DFT results

Within HSE06, S_P in cadmium diphosphide (CdP2) [I4_122] is found to have a transition level above valence band (+1/0) of 1.35 eV and a transition level below conduction band (+1/0) of 0.02 eV.

The (001) facet of BaPtSi3 [I4mm] (terminated by a half-occupied layer of Ba, with Si beneath and, on the other side, terminated by a half-occupied layer of Ba, with Pt beneath) was studied in r²SCAN, where its mean surface energy equals 0.96 J/m² and its mean tensile surface stress averaged over directions equals 0.4 N/m.

Within r²SCAN, palladium dissolved at low concentration in PbOsO3 [Fd-3m] (remark: it replaces Pb) is found to have a heat of solution at saturation of 0.33 eV and a change of volume of -2.4 Å³ per solute atom.

Within HSE06, F_O in cubic inverse perovskite Ca3GeO is found to have a transition level above valence band (+1/0) of 0.49 eV and a transition level below conduction band (+1/0) of 0.00 eV.

Within r2SCAN with HSE06 band edges, Nb_Ti in Rb2Cu2TiS4 [P4_2/mcm] (in the growth that favours it most) (remark: further charges may be stable) is found to have a formation energy with Fermi level at valence band top (charge +1) of -0.72 eV.

Within r2SCAN with HSE06 band edges, Eu_La in La3AgO6 [P2/m] (site 2n at 0.39 0.5 0.23) (remark: further charges may be stable) is found to have a transition level above valence band (+1/0) of 0.63 eV and a transition level below conduction band (+1/0) of 1.83 eV.

Within r²SCAN, the (001) facet of SrP7 [P2_1/c] (P-terminated, with Sr beneath) is found to have an outer atoms move out from slab middle (P) of 0.00 Å.

Within r2SCAN with HSE06 band edges, Va_Cu in stannite-type CuZn2InS4 is found to have a transition level above valence band (0/-1) of 0.13 eV and a transition level below conduction band (0/-1) of 1.91 eV.

Li on Zn's site next to interstitial H in zinc-blende ZnSe [F-43m] was studied in r²SCAN, where its binding energy (positive if they attract) (Li_Zn(-1) + H_i(+1) → Li_Zn–H_i(0)) equals 0.71 eV and its binding energy (positive if they attract) (Li_Zn(-1) + H_i(-1) → Li_Zn–H_i(-2)) equals -0.33 eV.

Sb_In in InSbS3 [Pnma] (in the growth that favours it most) was studied in r2SCAN+rVV10 with HSE06 band edges (remark: further charges may be stable), where its formation energy with Fermi level at valence band top (charge +2) equals -1.65 eV, its formation energy with Fermi level at valence band top (charge +1) equals -0.70 eV and its formation energy with Fermi level at valence band top (charge 0) equals 0.25 eV.

Within r2SCAN with HSE06 band edges, Zr_Y in yttrium oxyfluoride (YOF) [P2_1/c] is found to have a unpaired electrons (charge +1) of 0.00, a unpaired electrons (charge 0) of 1, a unpaired electrons (charge -1) of 0.00, a unpaired electrons (charge -2) of 1 and a unpaired electrons (charge -3) of 0.00.

Within r2SCAN+rVV10, the (100) facet of Zn2Sn2SbAs3 [C2] (terminated by a half-occupied layer of As, with ZnSn beneath) is found to have a tensile surface stress averaged over directions of 0.7 N/m.